Calculations on the gas-phase ligand exchange WH2Cp2 + Al(CH3)3 → WH2(CH3)Cp + Al(CH3)2Cp with ωB97X-D3(BJ) yield a r(W–C) for the bond formed in the first product of 2.10 Å, a BO_Mayer(W–C) of the new bond in product 1 of 1.01, a Hirshfeld atomic charge of tungsten in product 1 of 0.34 e, an Al–C internuclear separation for the new bond in the second-listed product of 2.26 Å, an Al–C Mayer bond order in the second product (new bond) of 1.88 and a q_Hirshfeld(Al) in product 2 of 0.50 e.

Calculations on gaseous WPhF5⁻ (doublet, anion of: pentafluoro(phenyl)tungsten) with ωB97X-D3(BJ) yield a centre-to-ligand W–C distance of 2.175 Å, a shortest centre–ligand W–F bond distance of 1.862 Å, a longest W–F distance from the central atom to a ligand of 1.962 Å, a narrowest C–W–F angle of 89 °, a θ_max(C–W–F) of 180 ° and a smallest F–W–F valence angle of 89 °.

Calculations on gaseous WEtF5 with PBE0-D3(BJ) yield a coordination bond length W-C, central atom to ligand of 2.104 Å, a shortest W-F bond in the coordination sphere of the central atom of 1.842 Å, an upper end of the range of central W to ligand F distances of 1.856 Å, an intrinsic atomic orbital charge on the central W of 2.32 e and a Bader charge of the central W atom of 3.24 e.

Calculations on gaseous W(CO)2(N2)⁻ (doublet, anion of: dicarbonyl(dinitrogen)tungsten) with ωB97X-D3(BJ) yield a centre-to-ligand W–C distance of 1.903 Å, a centre-to-ligand W–N distance of 1.970 Å, a C–W–C interatomic angle of 83 ° and an angle subtended at W by C and N of 89 °.

With ωB97X-D3(BJ), we obtain for the reactant complex of the gas-phase ligand exchange WH2Cp2 + AlCl3 → WH2CpCl + AlCpCl2 (singlet state) a length of the W–C bond that is cleaved in the reaction of 2.26 Å, a Mayer bond order of the W–C bond broken in the reaction of 2.54, a length of the Al–Cl bond that is cleaved in the reaction of 2.17 Å, a Mayer bond order of the Al–Cl bond broken in the reaction of 1.01, a d(W–Cl) for the bond formed by the reaction of 3.89 Å and a Mayer bond order of the new W–Cl bond made by the reaction of 0.00.

Calculations on the gas-phase ligand exchange WCl5 + Zn(C2H5)2 → W(C2H5)Cl4 + Zn(C2H5)Cl with ωB97X-D3(BJ) yield a r(W–C) for the bond formed in the first product of 2.08 Å, a BO_Mayer(W–C) of the new bond in product 1 of 1.05, a Hirshfeld atomic charge of tungsten in product 1 of 0.52 e, a Zn–Cl internuclear separation for the new bond in the second-listed product of 2.11 Å, a Zn–Cl Mayer bond order in the second product (new bond) of 1.02 and a q_Hirshfeld(Zn) in product 2 of 0.50 e.

Calculations on gaseous W(C6H6)⁺ (doublet, cation of: (benzene)tungsten) with ωB97X-D3(BJ) yield a centre-to-ligand W–C distance of 2.150 Å.

With ωB97X-D3(BJ), we obtain for the vapor-phase ligand metathesis of WCl₆ with Zn(C₂H₅)₂ giving W(C₂H₅)Cl₅ and Zn(C₂H₅)Cl a r(W–C) for the bond formed in the first product of 2.13 Å, a BO_Mayer(W–C) of the new bond in product 1 of 1.05, a Hirshfeld atomic charge of tungsten in product 1 of 0.56 e, a Zn–Cl internuclear separation for the new bond in the second-listed product of 2.11 Å, a Zn–Cl Mayer bond order in the second product (new bond) of 1.02 and a q_Hirshfeld(Zn) in product 2 of 0.50 e.